Calculations on a vacancy on O's site in β-Ga2O3 (C2/m) (threefold (two tetrahedral Ga neighbors) O site, charge +2, no free-carrier scattering, averaged over directions) with r2SCAN + T-matrix and Boltzmann transport (remark: this method missed its lab check on dopants that give free carriers; the defect's scattering is probably a little low; a lower structure may have been missed; this charge state may not be the stable one) yield a κL at 300 K with 1 × 10¹⁷ defects/cm³ of 18.7 W/m·K, a κph (T = 300 K, n_def = 1 × 10¹⁸ cm⁻³) of 18.6 W/m·K, a kL (300 K, defect conc. 1e19 cm⁻³) of 17.9 W/m·K, a lattice thermal conductivity at 300 K for a defect concentration of 1 × 10²⁰ cm⁻³ of 13.8 W/m·K and a phonon heat conductivity for 1 × 10²¹ defects per cubic centimeter at 300 K of 7.16 W/m·K.
Calculations on S_Si in elemental silicon (q = +1, 1 unpaired spin, without phonon-carrier scattering) with HSE06 (partly with r2SCAN force constants) + T-matrix and Boltzmann transport (remark: the same calculation in r2SCAN missed its lab check on dopants that give free carriers; leaves out scattering by the defect's spin or reorientation; rough, as it's largely extrapolated to long waves; from a small supercell, whose images affect the defect strongly) yield a phonon heat conductivity for 1 × 10²¹ defects per cubic centimeter at 300 K of 21.7 W/m·K.
With HSE06 (partly with r2SCAN force constants) + T-matrix and Boltzmann transport, we obtain for C_O in cassiterite (tin(IV) oxide) (defect charge +4, off-center C resembling an interstitial next to a vacancy, scattering by free carriers excluded, 1e20 defects per cm³) (remark: the same calculation in r2SCAN missed its lab check on dopants that give free carriers; the defect's scattering is probably a little low; rough, as a distortion around the defect is nearly unstable) a lattice thermal conductivity perpendicular to the c axis at 300 K of 16.3 W/m·K and a κL ∥ c at 300 K of 24.1 W/m·K.
Calculations on B_i in 3C-carborundum (F-43m) (q = +1, n_def = 1 × 10²⁰ cm⁻³, no scattering by free carriers) with PBEsol (partly with r2SCAN force constants) + T-matrix and Boltzmann transport (remark: the same calculation in r2SCAN missed its lab check on dopants that give free carriers; the defect's scattering is probably a little low; may not be converged in the phonon mesh; from a small supercell, whose images affect the defect strongly) yield a κ_lat at 300 K with defect-induced IFC changes alone (defect mass set to zero) of 301 W/m·K.
With PBEsol (partly with r2SCAN force constants) + T-matrix and Boltzmann transport, we obtain for As_Al in aluminium nitride (defect charge -2, As in a relaxed off-site position, scattering by free carriers excluded, 1e20 defects per cm³, mean over crystal directions) (remark: the same calculation in r2SCAN missed its lab check on dopants that give free carriers; from a small supercell, whose images affect the defect strongly) a phonon thermal conductivity at 300 K with the defect's mass mismatch but unchanged force constants of 168 W/m·K.
With PBEsol (partly with r2SCAN force constants) + T-matrix and Boltzmann transport, we obtain for Ba_Ga in gallium monoarsenide (defect charge -1, Ba in a relaxed off-site position, scattering by free carriers excluded, 1e20 defects per cm³) (remark: the same calculation in r2SCAN missed its lab check on dopants that give free carriers; from a small supercell, whose images affect the defect strongly; rough, as an atom is too loosely held to be harmonic) a phonon thermal conductivity at 300 K with the defect's mass mismatch but unchanged force constants of 27.6 W/m·K.
Calculations on substitutional manganese in cubic diamond (carbon) (charge state +1, 2 unpaired electrons, free-carrier scattering neglected, defect concentration 1 × 10²⁰ cm⁻³) with r2SCAN + T-matrix and Boltzmann transport (remark: this method missed its lab check on dopants that give free carriers; leaves out scattering by the defect's spin or reorientation) yield a 300 K lattice thermal conductivity with phonon MFPs boundary-limited to 20 nm of 62.5 W/m·K, a 300 K lattice thermal conductivity with phonon MFPs boundary-limited to 100 nm of 167 W/m·K and a 300 K lattice thermal conductivity with phonon MFPs boundary-limited to 1000 nm of 318 W/m·K.
Calculations on Zn on Al's site in zinc-blende AlP (F-43m) (charge -1, no free-carrier scattering, 1e20 defects/cm³) with PBEsol (partly with r2SCAN force constants) + T-matrix and Boltzmann transport (remark: the same calculation in r2SCAN missed its lab check on dopants that give free carriers) yield a phonon thermal conductivity at 300 K with the defect's mass mismatch but unchanged force constants of 56.2 W/m·K.
Calculations on the nitrogen monovacancy (V_N) in gallium mononitride (direction-averaged, defect charge +3, carrier-phonon scattering not included) with PBEsol (partly with r2SCAN force constants) + T-matrix and Boltzmann transport (remark: the same calculation in r2SCAN missed its lab check on dopants that give free carriers; the defect's scattering is probably a little low; a lower structure may have been missed; this charge state may not be the stable one) yield a κL at 300 K with 1 × 10¹⁷ defects/cm³ of 224 W/m·K, a κph (T = 300 K, n_def = 1 × 10¹⁸ cm⁻³) of 218 W/m·K, a kL (300 K, defect conc. 1e19 cm⁻³) of 181 W/m·K, a lattice thermal conductivity at 300 K for a defect concentration of 1 × 10²⁰ cm⁻³ of 90.2 W/m·K and a phonon heat conductivity for 1 × 10²¹ defects per cubic centimeter at 300 K of 29.5 W/m·K.
Calculations on H_i in aluminium antimonide (q = -1, n_def = 1 × 10²⁰ cm⁻³, no scattering by free carriers) with HSE06 (partly with r2SCAN force constants) + T-matrix and Boltzmann transport (remark: the same calculation in r2SCAN missed its lab check on dopants that give free carriers; the defect's scattering is probably a little low; rough, as an atom is too loosely held to be harmonic) yield a 300 K lattice thermal conductivity with phonon MFPs boundary-limited to 20 nm of 4.52 W/m·K, a 300 K lattice thermal conductivity with phonon MFPs boundary-limited to 100 nm of 9.17 W/m·K and a 300 K lattice thermal conductivity with phonon MFPs boundary-limited to 1000 nm of 16.8 W/m·K.
With PBEsol (partly with r2SCAN force constants) + T-matrix and Boltzmann transport, we obtain for Al_Ga in IGZO (R3m) (charge-neutral defect, ordered configuration, averaged over crystal directions) (remark: the same calculation in r2SCAN missed its lab check; the real, disordered material conducts heat much less well) a κL at 300 K with 1 × 10¹⁷ defects/cm³ of 23.2 W/m·K, a κph (T = 300 K, n_def = 1 × 10¹⁸ cm⁻³) of 23.2 W/m·K, a kL (300 K, defect conc. 1e19 cm⁻³) of 23.1 W/m·K, a lattice thermal conductivity at 300 K for a defect concentration of 1 × 10²⁰ cm⁻³ of 22.6 W/m·K and a phonon heat conductivity for 1 × 10²¹ defects per cubic centimeter at 300 K of 19.3 W/m·K.
Calculations on Si_Ga in gallium(III) antimonide (q = +1, n_def = 1 × 10²⁰ cm⁻³, no scattering by free carriers) with HSE06 (partly with r2SCAN force constants) + T-matrix and Boltzmann transport (remark: the same calculation in r2SCAN missed its lab check on dopants that give free carriers; the defect's scattering is probably a little low) yield a 300 K lattice thermal conductivity with phonon MFPs boundary-limited to 20 nm of 4.36 W/m·K, a 300 K lattice thermal conductivity with phonon MFPs boundary-limited to 100 nm of 10.0 W/m·K and a 300 K lattice thermal conductivity with phonon MFPs boundary-limited to 1000 nm of 21.5 W/m·K.